Simulation summary

Ir2Pd [Immm, no. 71] / r2SCAN / average volume per atom 14.3 A^3/atom
(010) Tb2Ir2In surface [C2/c, no. 15] / r2SCAN / surface energy γ 1.23 J/m²
(100) LaMoO5 surface [P2_1/c, no. 14] / r2SCAN / surface energy γ 0.46 J/m²
ordered GeTe0.5Se0.5 [R3m, no. 160] / HSE06+D3 / magnetic moment 0.00 μ_B/atom